Computed values

When the fcc Co (111) surface (4.0 Å film) is calculated with PBE (remark: doubtful: it includes the strain energy of another functional's geometry), the surface energy γ is 2.05 J/m2. As measured, Co (Fm-3m) has a mean surface energy of 2.282 J/m² (high temperature, near melting point).
When the (010) surface of TaWMo in Fmm2 (11.5 Å film) is calculated with PET-OMat-S (machine-learned potential), the surface energy γ is 2.80 J/m2.
We ran PET-OMAD-S (machine-learned potential) on the eta2-AlCu (100) surface in C2/m (18.7 Å film) and found that its surface energy γ is 1.44 J/m2.
When the (11-20) surface of MgZnO2 in P3m1 (6.5 Å film) is calculated with MACE-MPA-0 (machine-learned potential), the surface energy γ is 1.13 J/m2.
When the (001) surface of NiNbO4 in P2/c (9.9 Å film) is calculated with PBEsol, the surface energy γ is 1.09 J/m2.
We ran PBEsol on the β-Sn$_{3}$N$_{4}$ (0001) surface in P6$_{3}$/m (8.6 Å film) and found that its surface energy γ is 1.73 J/m2.
When the (010) surface of SnGeO4 in Cmmm (6.6 Å film) is calculated with WC (remark: doubtful: it includes the strain energy of another functional's geometry), the surface energy γ is 1.01 J/m2.
We ran PBE on the tetragonal ordered SrZr$_{0.5}$Ti$_{0.5}$O$_{3}$ (100) surface in I4/m (8.4 Å film) (remark: doubtful: it includes the strain energy of another functional's geometry) and found that its surface energy γ is 1.00 J/m2.
We ran r²SCAN on the (11-20) surface of MnCo in P-6m2 (7.3 Å film) (remark: doubtful: it includes the strain energy of another functional's geometry) and found that its surface energy γ is 1.36 J/m2.
We ran PBE on the orthorhombic GaNbO$_{4}$ (010) surface in Cmmm (13.4 Å film) (remark: doubtful: it includes the strain energy of another functional's geometry) and found that its surface energy γ is 0.12 J/m2.
We ran PBE on the tetragonal ordered Ca$_{0.5}$Sr$_{0.5}$O$_{2}$ (100) surface in I422 (4.9 Å film) (remark: doubtful: it includes the strain energy of another functional's geometry) and found that its surface energy γ is 0.88 J/m2.
We ran PBE on the anti-CdI2-type Ta$_{2}$C (10$\bar{1}$0) surface (10.7 Å film) (remark: doubtful: it includes the strain energy of another functional's geometry) and found that its surface energy γ is 3.79 J/m2.